Calculated properties

We ran r²SCAN on CdAl4As3PSe in R3m and found that its net moment is 0.00 μB/atom. We ran r²SCAN+rVV10 on the Ba-Y-In compound BaYIn<sub>2</sub> in P4/mmm and found that its net moment is 0.00 μB/atom. When neodymium rhodium germanide (NdRhGe) in Pnma is calculated with r²SCAN (remark: 4f moments left out), the net moment is 0.00 μB/atom. We ran r²SCAN+rVV10 on Y2SiSe in I41/amd and found that its net moment is 0.00 μB/atom. We ran r²SCAN on HfZrN2 in P4/mmm and found that its net moment is 0.00 μB/atom. We ran r²SCAN on Cu<sub>2</sub>GaSe<sub>2</sub>S in Cc and found that its net moment is 0.00 μB/atom. We ran r²SCAN+rVV10 on Mo<sub>2</sub>Te<sub>3</sub>Se in P2<sub>1</sub>/m and found that its net moment is 0.00 μB/atom. When Sc2SnO in Pnma is calculated with r²SCAN, the net moment is 0.09 μB/atom. We ran HSE06 on La3SbO7 in Cmcm and found that its net moment is 0.00 μB/atom. When cobalt germanide (CoGe<sub>2</sub>) in Cmce is calculated with r²SCAN, the net moment is 0.00 μB/atom. We ran r²SCAN on Au3SmLi2 in No. 123 (remark: 4f moments left out) and found that its net moment is 0.00 μB/atom. When the Rh-Cu-In-Ga compound Rh<sub>6</sub>CuIn<sub>3</sub>Ga<sub>2</sub> in Cmmm is calculated with r²SCAN, the net moment is 0.00 μB/atom. We ran r²SCAN+rVV10 on manganese germanide (Mn<sub>5</sub>Ge<sub>3</sub>) in P6<sub>3</sub>/mcm and found that its net moment is 1.89 μB/atom. In experiments on Mn5Ge3 (P63/mcm), the saturation moment per atom is 1.56 μB (Mn5Si3 type). We ran r²SCAN on iron germanide (Fe<sub>5</sub>Ge<sub>2</sub>) in R-3m and found that its net moment is 1.69 μB/atom. We ran r²SCAN on Ba<sub>3</sub>Sc<sub>2</sub>O<sub>5</sub>F<sub>2</sub> in I4/mmm and found that its net moment is 0.00 μB/atom. We ran r²SCAN on rubidium terbium oxide (RbTbO<sub>2</sub>) in R-3m (remark: 4f moments left out) and found that its net moment is 0.00 μB/atom. When Cu<sub>16</sub>Cd<sub>8</sub>GeSi<sub>7</sub>Se<sub>24</sub>S<sub>8</sub> in Cm is calculated with r²SCANh, the net moment is 0.00 μB/atom. We ran r²SCAN on iron cobalt silicide (Fe<sub>3</sub>Co<sub>4</sub>Si) in I4/mmm and found that its net moment is 1.97 μB/atom. When CuInSnS3 in Cmc21 is calculated with HSE06+D3, the net moment is 0.00 μB/atom. We ran r²SCAN on Ag9Ge2O8(NO3) in P1 and found that its net moment is 0.00 μB/atom. We ran r²SCAN on the Sr-Au-Zn compound SrAu<sub>5</sub>Zn in I-4m2 and found that its net moment is 0.00 μB/atom. When Ac3CoO6 in Cmc21 is calculated with r²SCAN (remark: the magnetic order is undecided), the net moment is 0.40 μB/atom. When yttrium cobalt boride (YCo<sub>12</sub>B<sub>6</sub>) in R-3m is calculated with r²SCAN, the net moment is 0.51 μB/atom. As measured, it has a saturation moment per atom of 0.342 μB (SrNi12B6 type, 4.2 K). We ran r²SCAN on the Au-Ga compound Au<sub>5</sub>Ga<sub>2</sub> in C2/c and found that its net moment is 0.00 μB/atom.